Calculated properties

BiGaITl in P6₃mc was studied in rSCAN (remark: doubtful), where its density of states within about 0.2 eV of the Fermi energy equals 0.153 states/eV per atom. Within DFT (LDA), ordered In₁.₅Al₀.₅O₃ in R32 (remark: doubtful: it includes the strain energy of another functional's geometry) is found to have a formation energy of -2.15 eV/atom. Al₄As₂NP in Pmm2 was studied in DFT (LDA) (remark: doubtful: it includes the strain energy of another functional's geometry), where its formation energy equals -0.01 eV/atom. MgO₃Sn₂ in P3m1 was studied in DFT-PBEsol, where its average volume per atom equals 15.6 Å³ per atom. Within DFT (r2SCAN), In₂N₄ScY in R3̄m is found to have an average volume per atom of 12.8 Å³ per atom. Within DFT-PBEsol, Hf₂O₈TiZr in I4̄2m is found to have an average volume per atom of 10.8 Å³ per atom. F₁₈Mn₂Sr₂Zn₅ in P1̄ was studied in DFT (r2SCAN), where its highest spin magnetic moment among all atomic sites equals 4.620 μB. Within DFT-PBEsol, Ti3MoSi4 in Pmmm (-0.75% biaxial strain in the (010) plane) is found to have a density of states within about 0.2 eV of the Fermi energy of 0.607 states/eV per atom, a strain energy per atom of 1.793 meV/atom and a direction-averaged in-plane stress σip (positive for tension) of -2.503 GPa. Within SevenNet-l3i5 (machine-learned potential), Ta2NbWMo2 in Cmm2 (+0.5% biaxial strain in the (100) plane) is found to have a strain energy per atom of 0.638 meV/atom and a direction-averaged in-plane stress σip (positive for tension) of 1.189 GPa. Within MACE-MPA-0 (machine-learned potential), Li₂O₂Pb in C2/c is found to have a lowest optical phonon frequency at Γ (imaginary shown as negative) of -130.0 cm-1. Within WC, filled skutterudite Fe₄LaP₁₂ (+2.25% biaxial strain in the (001) plane) (remark: doubtful) is found to have a density of states within about 0.4 eV of the Fermi energy of 0.301 states/eV per atom. Within PET-OMat-S+D3(BJ) (machine-learned potential), CsPt₂Se₃ in R3̄m is found to have a formation energy of -0.60 eV/atom.